Calculated properties

An O atom (bonded to 1 Si at 1.60 Å and 1 Ga at 1.80 Å with an angle of 118°; 5.2 Å from the defect's centre; 1.1 Å into the amorphous SiO2 from the interface at the Ga face (0001) of GaN) at an O vacancy with added H (charge -1; 0.9 Å into the amorphous SiO2 from the interface at the Ga face (0001) of GaN) in a stack of GaN/SiO2 heterostructure formed on the polar surfaces of GaN was studied in r²SCAN ΔSCF on HSE06 geometries (remark: atoms' shifts narrowly missed their lab check; one small model of the interface; atoms move off their sites), where its core-level O 1s binding-energy shift (relative to the mean line inside the amorphous SiO2 without the defect) equals -1.82 eV.

An O atom (neighbours Ga at 1.86 Å (which has 4 O), Ga at 1.91 Å (5 O), In at 2.14 Å (6 O); 3.73 Å from the defect) at an O vacancy (charge +2; the missing O was bonded to 1 In and 2 Ga; nearest metals Ga at 2.5 Å, In at 2.7 Å, In at 3.4 Å, Ga at 3.6 Å and Ga at 3.7 Å) in In-Ga-O in the amorphous phase (In:Ga at. ratio 1:5) was studied in r²SCAN ΔSCF (remark: not checked against measurements; a learned potential made the glass; includes a lasting rearrangement of the glass; without the cell's charged background, about 0.2 eV higher per unit of positive charge), where its core-level O 1s binding-energy shift (relative to its element's mean in the defect-free film) equals -0.43 eV.

A surface O atom (bonded to 5 La; 3.3 Å below the adsorbate-free surface's top heavy atom) beside the adsorbed product of the step O-H* + AlMe3 → O-AlMe2* + CH4 on hydroxylated (0001) surface of hexagonal La2O3 with 10.0 OH groups per nm² (surface coverage 0.83 nm⁻²) was studied in r²SCAN ΔSCF on r²SCAN+rVV10 geometries (remark: its lab check passed, but had no case like this; one of several forms of this termination; the surface is metastable, as it has a lower form; the substrate's O line converged slowly; the product may have lower forms; a little less sure, as it converged slowly), where its core-level O 1s binding-energy shift (relative to the substrate's own line) equals -0.45 eV and its final-state (screening) part of the O 1s shift (relative to the substrate's own line) equals -0.14 eV.

Within r²SCAN ΔSCF, an O atom (neighbours Ga at 1.87 Å (which has 4 O), Zn at 1.92 Å (4 O), Zn at 1.97 Å (4 O), Zn at 2.06 Å (4 O)) in amorphous In-Ga-Zn oxide (In:Ga:Zn = 1:2:1) (defect-free, quenched sample 7) (remark: not checked against measurements; a learned potential made the glass) is found to have a core-level O 1s binding-energy shift (relative to its element's mean in the defect-free film) of 0.83 eV.

An O atom (bonded to 1 Al at 1.81 Å and 2 Hf at 1.96 to 2.12 Å; bonded to the added Al; 2.0 Å into the monoclinic HfO2(001) from the electrode's outer plane) at Al on Ta's site (0.3 Å outside the electrode's outer plane) in a stack of metal-insulator-metal stack (monoclinic HfO2(001), TaN(001) electrodes) was studied in PBEsol ΔSCF on r²SCAN geometries (remark: atoms' shifts narrowly missed their lab check; one small model of the interface; the stack has a lower, rebuilt form; includes a wider rearrangement of the stack), where its core-level O 1s binding-energy shift (relative to the same atom without the defect) equals 0.79 eV, its initial-state part of the O 1s shift (relative to the same atom without the defect) equals 0.46 eV and its final-state (screening) part of the O 1s shift (relative to the same atom without the defect) equals 0.33 eV.

An O atom (neighbours Ga at 1.84 Å (which has 4 O), Ga at 1.85 Å (4 O), Ga at 2.13 Å (5 O)) in amorphous Ga2O3 (defect-free, quenched sample 7) was studied in r²SCAN ΔSCF (remark: not checked against measurements; a learned potential made the glass), where its core-level O 1s binding-energy shift (relative to its element's mean in the defect-free film) equals -0.07 eV.

Within PBEsol ΔSCF on HSE06 geometries, an O atom (bonded to 4 Hf at 2.10 to 2.50 Å; 5.2 Å from the defect's centre; 3.1 Å into the amorphous HfO2 from the SiO2/HfO2 interface nearest the channel's upper face) at an O vacancy (charge 0; 4.5 Å into the amorphous HfO2 from the SiO2/HfO2 interface nearest the channel's upper face) in a stack of HfO2 on SiO2/Si(001) (remark: atoms' shifts narrowly missed their lab check; one small model of the interface; without the defect, a final state kept from drawing electrons into an empty level; a final state kept from drawing electrons into an empty level) is found to have a core-level O 1s binding-energy shift (relative to the same atom without the defect) of 0.04 eV, an initial-state part of the O 1s shift (relative to the same atom without the defect) of 0.04 eV and a final-state (screening) part of the O 1s shift (relative to the same atom without the defect) of 0.00 eV.

An O atom (bonded to 2 Si at 1.65 to 1.66 Å and 1 Zr at 2.37 Å; 3.6 Å from the defect's centre; 0.7 Å into the amorphous SiO2 from the interface) at interstitial H (charge +1; 0.9 Å into the amorphous ZrO2 from the interface) in a stack of non-crystalline ZrO2 layer over a non-crystalline SiO2 underlayer was studied in HSE06 ΔSCF (remark: atoms' shifts narrowly missed their lab check; one small model of the interface; includes a wider rearrangement of the stack; includes this model's interface dipole), where its core-level O 1s binding-energy shift (relative to the mean line inside the amorphous ZrO2 without the defect) equals 2.39 eV.

Within HSE06 ΔSCF on r²SCAN geometries, an O atom (neighbours Ga at 1.83 Å (which has 4 O), Ga at 1.87 Å (4 O), Zn at 2.07 Å (4 O)) in Ga-Zn-O in the amorphous phase (Ga:Zn at. ratio 1:1) (melt-quench model no. 6, without defects) (remark: not checked against measurements; a learned potential made the glass) is found to have a core-level O 1s binding-energy shift (relative to its element's mean in the defect-free film) of 0.33 eV.

Within HSE06 ΔSCF on r²SCAN geometries, an O atom (neighbours Ga at 1.87 Å (which has 4 O), Zn at 2.01 Å (4 O), Zn at 2.01 Å (3 O), Zn at 2.02 Å (4 O); 2.73 Å from the defect) at interstitial H (charge -1; as H on metal; nearest metals Zn at 1.6 Å, In at 2.6 Å, Zn at 2.7 Å, Ga at 3.1 Å and Zn at 3.1 Å) in a-In–Ga–Zn–O with cation ratio In:Ga:Zn = 5:1:6 (remark: not checked against measurements; a learned potential made the glass; usually not the lowest form at this charge; includes a lasting rearrangement of the glass; without the cell's charged background, about 0.2 eV higher per unit of positive charge) is found to have a core-level O 1s binding-energy shift (relative to its element's mean in the defect-free film) of 0.65 eV.

An O atom (neighbours Ga at 1.87 Å (which has 4 O), Ga at 1.91 Å (4 O), In at 2.33 Å (6 O), In at 2.37 Å (7 O); 3.96 Å from the defect) at an O vacancy (charge 0; the missing O was bonded to 3 In and 1 Ga; nearest metals In at 2.0 Å, In at 2.1 Å, In at 2.1 Å, Ga at 2.3 Å and Ga at 4.0 Å) in amorphous In-Ga oxide (In:Ga = 2:1) was studied in HSE06 ΔSCF on r²SCAN geometries (remark: not checked against measurements; a learned potential made the glass; it may ionize in a larger cell), where its core-level O 1s binding-energy shift (relative to its element's mean in the defect-free film) equals 0.38 eV.

Within r²SCAN ΔSCF, an O atom (of a hydroxyl; neighbours Ga at 2.00 Å (which has 5 O), In at 2.38 Å (6 O); H at 0.966 Å; 0.97 Å from the defect) at interstitial H (charge -1; as a hydroxyl; nearest metals Ga at 2.4 Å, Ga at 2.7 Å, Ga at 2.7 Å, In at 2.7 Å and In at 2.8 Å) in amorphous In-Ga-Zn oxide (In:Ga:Zn = 1:3:2) (remark: a learned potential made the glass; metals trap two of the electrons, and in HSE06 such forms are almost never as stable as charge +1; without the cell's charged background, about 0.2 eV higher per unit of positive charge) is found to have a core-level O 1s binding-energy shift (relative to its element's mean in the defect-free film) of 0.44 eV.